DFT results

Q: What does DFT-PBEsol give for NaK₃TeSO₈ (#156)?
A: The mean electron effective mass is 0.73 m_e.

Q: What does TPSS give for ordered YAl₁.₅In₁.₅N₄ (#166)?
A: The mean electron effective mass is 0.44 m_e.

Q: What does DFT-r2SCAN give for BiSb₅Se₃Te₆ (#8) (remark: doubtful: the gap is so narrow that the bands may be inverted)?
A: The mean electron effective mass is 0.09 m_e.

Q: What does DFT-PBEsol give for GaScAlYN₄ (#8)?
A: The mean electron effective mass is 0.43 m_e.

Task: estimate the rev-vdW-DF2 result for a sheet of Hf2ZrTi2S10 (C2) (2 layers) (remark: doubtful).
Answer: mean electron effective mass 0.51 m_e

Task: estimate the DFT-PBE result for ZnMnK₄Te₄ (#23).
Answer: mean electron effective mass 1.45 m_e

Q: What does r2SCAN+D3(BJ) give for a sheet of 1T-HfS2 (P-3m1) (4 layers)?
A: The mean electron effective mass is 0.47 m_e.

Q: What does PBE+D3(BJ) give for Bi3SbSeTe5 (Pm) (remark: doubtful: the gap is so narrow that the bands may be inverted)?
A: The mean electron effective mass is 0.12 m_e.